With HISS, we obtain for Ba2MnB2O6 (No. 12) (remark: not the ground state) a calculated band gap of 5.51 eV. Calculations on the (100) surface of Y4SiAs2Se (No. 119) (14.3 Å film) with HSE06 (remark: doubtful: it includes the strain energy of another functional's geometry) yield a surface energy of 0.71 J/m². With LDA, we obtain for Nb3ZnMgIn (I4/mmm) (remark: doubtful: it includes the strain energy of another functional's geometry) a formation energy of 0.01 eV per atom. Calculations on the (11-20) surface of La2NiTiO6 (No. 148) (11.1 Å film) with PBEsol (remark: not the ground state) yield a surface energy of 1.07 J/m².